Computed values

Within HSE06 on r2SCAN+rVV10 geometries, a one-layer-thick CuInP2S6 sheet with a CuInP2S6-type crystal structure (initially polar structure relaxed under -4% biaxial strain, P pointing up) (remark: not checked against measurements) is found to have an out-of-plane dipole moment per unit area P_2D (positive upward) of 4.240 pC/m and a change in electrostatic potential from the vacuum below to the vacuum above of 0.479 V.